[HISS] N_O close to the interface of the a-SiO2/a-InGaZnO4 heterostructure, model no. 2, depth in a-InGaZnO4 = 3.5 Å, relative to interface 2 (remark: one site in one model; includes a wider rearrangement of the stack; the same calculation in HSE06 missed its lab check): E(+3/0) − E_V, with E_V of amorphous InGaZnO4 = 1.91 eV